Computed values

MgCdSnGeO₆ [R3], +3% biaxial strain in the (0001) plane / PET-OMat-S (machine-learned potential) / volume 12 Å³/atom
Sn₂HgSeTe₂ [P3̄m1], -1% biaxial strain in the (0001) plane / PET-MAD-S 1.6 (machine-learned potential) / volume 29 Å³/atom